compound	case	method	remark	result
reaction NH₃* + O* → NH₂* + OH* on Ru(0001) precovered with 7.9 O per nm²	in-plane cell area 1.02 nm²	rev-vdW-DF2	this method missed its lab check on clean surfaces' barriers; no saddle was found on the path	energy of the proposed path's top above the separately adsorbed products 0.48 eV; energy of the proposed path's top less that on the clean surface, both relative to the gas 0.69 eV
dissociation of adsorbed Al(CH₃)₃ into adsorbed Al(CH₃)₂ and CH₃ on mixed Al/Ni-terminated NiAl(110) precovered with 12.8 aluminum atoms per nm²	in-plane cell area 0.94 nm²	RPBE//rev-vdW-DF2	an adsorbed state may be short-lived; the surface itself rearranges; no saddle, as the path falls straight to the products; a reactant or product has no intact minimum	energy of the proposed path's top above the separately adsorbed products 0.24 eV